Computed values

Formula & Symmetry & Case & Method & Remark & Result \\
\hline
Co2Ni7 & P-31m, no. 162 & - & LDA (VWN) & - & net moment 0.84 μB/atom \\
Sc2AlSi2 & Immm, no. 71 & - & LDA (VWN) & - & density of states within about 0.2 eV of the Fermi level 0.507 states/eV per atom \\
ErCoC & P42/mmc, no. 131 & -0.8% uniaxial deformation along [100] & r2SCAN & doubtful & energy relative to the unstrained cell 0.912 meV/atom; uniaxial stress, positive in tension -2.276 GPa \\
MgCu2O3 & Pmmn, no. 59 & +2.25% shear, axes [001] and [010] & r2SCAN & - & density of states within about 0.4 eV of the Fermi level 0.350 states/eV per atom; energy relative to the unstrained cell 0.610 meV/atom; shear stress 0.868 GPa \\